DFT results

tetragonal La2PbS4 (I-42d, No. 122)
functional: HSE06 with spin-orbit coupling
calculated band gap: 2.54 eV

trigonal Cd3In2S6 (P3m1, No. 156)
functional: HSE06 hybrid DFT
calculated band gap: 1.52 eV